Crystal & Space group & System & Method & Remark & Result \\
\hline
CoFe$_{3}$Ti$_{12}$ & C2/m, no. 12 & - & r²SCAN & - & avg. distance from Fe to its 8 NNs 2.575 Å; avg. distance from Co to its 8 NNs 2.595 Å \\
kesterite copper zinc tin selenide & I$\bar{4}$, no. 82 & - & SOGGA & - & calculated electronic gap between occupied and empty levels 0.030 eV \\
CdHg$_{2}$Te$_{5}$Zn$_{2}$(100) & I$\bar{4}$m2, no. 119 & 6.7 Å thick film & HSE06 & - & surface energy γ 0.22 J/m2 \\
Ge$_{2}$LaRu$_{2}$Sr & P4mm, no. 99 & - & MVS & - & electronic density of states near the Fermi level (within about 0.4 eV) 0.613 states/eV per atom \\
Co$_{5}$In$_{2}$Ni & Cm, no. 8 & - & PBEsol & - & volume per atom 13.1 Å3/atom \\
HfZn$_{5}$Zr$_{4}$(110) & P4/mmm, no. 123 & 4.6 Å thick film & PBEsol & doubtful: this method may have relaxed the cell to another structure than the given one & surface energy γ 1.92 J/m2 \\
Cu$_{2}$F$_{2}$H$_{3}$KO$_{8}$P$_{2}$ & C2/m, no. 12 & - & HSE06 & - & calculated electronic gap between occupied and empty levels 3.941 eV; largest local spin magnetic moment μ$_{spin}$ 0.804 Bohr magnetons \\
Cu$_{2}$LaNi(11$\bar{2}$0) & R3m, no. 160 & 8.2 Å thick film & PET-OMat-S (machine-learned potential) & - & surface energy γ 1.22 J/m2 \\
Sr2Ag4ZnAl3 & P-4m2 & Ge substituting for Al (4-fold site), 1 in 12 & r²SCAN & - & electronic density of states near the Fermi level (within about 0.4 eV) 0.481 states/eV per atom \\
CoC4N2H4Cl2 & - & neutral N-on-C antisite in a sheet, 26-atom cell & HSEsol & doubtful & ionization potential 5.52 eV \\
BGa$_{2}$LaRu$_{2}$ & P4/mmm, no. 123 & substitutional tin impurity at the gallium site (Sn$_{Ga}$), 1 out of 8 & r²SCAN & - & substitutional energy 0.50 eV \\
AgW$_{7}$(010) & Cmmm, no. 65 & 11.1 Å thick film & r²SCAN & - & average nearest-neighbour interatomic distance 2.678 Å; film thickness t from the outermost nuclear positions 9.215 Å; minimum atomic pair distance r$_{min}$ 2.580 Å \\
Cu2SiSe3 & Cc & (010) surface, 17.4 Å film & HSE06 & - & ionization potential 5.74 eV \\
PbTe$_{2}$(001) & Pnnm, no. 58 & 9.5 Å thick film & rev-vdW-DF2 & - & ionization potential 4.54 eV \\
InSb & P3m1 & As substituting for In, 1 in 18 & r²SCAN & - & substitutional energy 1.57 eV \\
Bi2Al4O9 & Pbam & Cr substituting for Bi, 1 in 4 & WC & - & calculated largest eigenvalue gap in the neighborhood of the Fermi level 1.229 eV; calculated electronic gap between occupied and empty levels 1.229 eV \\
Pb3Sn3Se2Te4 & C2/m & In substituting for Sn (site 2 of 2), 16.7% In & r²SCAN & doubtful: the cells may differ in a second way, such as a distortion that only some of them made, so their differences needn't come from the stated change & calculated largest eigenvalue gap in the neighborhood of the Fermi level 0.201 eV \\
Sr5IrSnN2 & P4/mmm & - & HSE06 & not the ground state & largest local spin magnetic moment μ$_{spin}$ 0.863 Bohr magnetons \\
HfZrTiS6 & - & sheet & LDA & - & calculated largest eigenvalue gap in the neighborhood of the Fermi level 0.588 eV; calculated electronic gap between occupied and empty levels 0.588 eV \\
C$_{6}$Ti$_{5}$Zr(010) & C2/m, no. 12 & 9.3 Å thick film & PBEsol & - & surface energy γ 3.91 J/m2 \\
Fe3PtNi4 & I4/mmm & neutral Ni vacancy, 32-atom cell, from the pure elements & r²SCAN & - & E$_{form}$ 1.76 eV \\
Bi$_{2}$CaP$_{2}$Pt$_{7}$ & I4/mmm, no. 139 & substitutional nickel impurity at the platinum site (Ni$_{Pt}$) (12-fold site), 1 out of 14 & PBEsol & - & substitutional energy 0.98 eV \\
La2PdGa10 & I4/mmm & (101) surface, 4.3 Å film & PET-OMat-S (machine-learned potential) & - & surface energy γ 0.81 J/m2 \\
Ag$_{2}$Cu$_{4}$Pt(11$\bar{2}$0) & R3m, no. 160 & 4.1 Å thick film & HISS & - & calculated bandgap energy 0.00 eV \\
Fe$_{3}$In(0001) & P6$_{3}$/mmc, no. 194 & 8.4 Å thick film & PBEsol & - & calculated bandgap energy 0.00 eV \\
Hf4TaSb4 & I4/m & - & r²SCAN & - & formation energy per atom -0.47 eV atom⁻¹ \\
Zr2PdSi2 & Immm & neutral Pd-on-Si antisite, 35-atom cell, from the pure elements & PET-MAD-S 1.6 (machine-learned potential) & - & E$_{form}$ 1.22 eV \\
As$_{2}$CuNiSr$_{2}$ & P$\bar{6}$m2, no. 187 & neutral copper-on-arsenic antisite (Cu$_{As}$) (next to 3 Cu), 24-atom host supercell, chemical potentials taken from the elemental phases & PBEsol & doubtful & E$_{form}$ 2.85 eV \\
CoFe & P$\bar{6}$m2, no. 187 & substitutional nickel impurity at the iron site (Ni$_{Fe}$), 1 out of 18 & r2SCAN+rVV10 & - & substitutional energy -0.56 eV \\
TaSi$_{2}$ (tantalum disilicide) & P3$_{1}$12, no. 151 & substitutional cobalt impurity at the tantalum site (Co$_{Ta}$), 1 out of 9 & GAM & - & electronic density of states near the Fermi level (within about 0.4 eV) 0.318 states/eV per atom \\
CoIn$_{12}$Ni & I4/mmm, no. 139 & - & PBEsol & - & formation energy per atom 0.02 eV atom⁻¹ \\
Al$_{3}$As$_{4}$Ga$_{3}$Sb$_{2}$ & Pmm2, no. 25 & neutral aluminum self-interstitial (Al$_{i}$), simulation box of 24 atoms & LDA & - & calculated electronic gap between occupied and empty levels 0.000 eV \\